Simulation summary

With r2SCAN+rVV10, we obtain for the reaction Ge-Se + NH3 → Ge-NH2 + H-Se of one molecule with one Ge-Se bond in non-crystalline GeSe₂ (at one 2.37 Å bond picked for a low transition state, with the attacked Ge bonded to 4 Se, and the leaving Se to 2 Ge at an angle of 101° to the bond) (remark: a learned potential made the glass) a calculated gamma-point energy gap of the simulation cell before exposure to the molecule of 1.28 eV, a calculated cell bandgap at the Γ point with the molecule adjacent, prior to reaction of 1.28 eV and a calculated zone-center band gap of the reacted supercell of 1.23 eV.

With RPBE, we obtain for grain-boundary diffusion of Cl in the fcc Rh Σ5 (001) twist boundary (remark: the same calculation in r2SCAN missed its lab check) an activation energy for migration of the Cl–vacancy pair on Rh sites along [310] of 1.45 eV and an activation energy for migration of the Cl–vacancy pair on Rh sites along [1̄30] of 1.46 eV.

With HSE06 on r2SCAN geometries, we obtain for an O atom (bonded to 3 In; 3.82 Å from the defect) at an O vacancy with one H 4.0 Å away (charge -1; as H on metal; the missing O was bonded to 2 In and 2 Zn; the metals nearest to the vacant site are In at 1.3 Å, In at 1.7 Å, In at 2.8 Å, Zn at 3.8 Å and Ga at 3.8 Å) in amorphous mixed oxide of indium, gallium and zinc in the atomic proportions 3:1:2 (remark: such values missed their lab check; a learned potential made the glass; metals trap two of the electrons, and in HSE06 such forms are almost never as stable as charge +1) a nuclear quadrupole coupling constant C_Q of ¹⁷O of 5.10 MHz.

With rev-vdW-DF2, we obtain for the band of the Si-O stretch of O bonded to three Hf and Si (one mode per cell) at the reacting site after the step O-H* + SiCl4 → O-SiCl3* + HCl on hydroxylated (1̄11) face of monoclinic-phase HfO₂ with singly coordinated OH at 2.3 nm⁻² and bridging OH at 2.3 nm⁻² (1.3 nm² cell) (remark: the product may have lower forms) a mean length of the bonds involved in the stretch of 1.839 Å.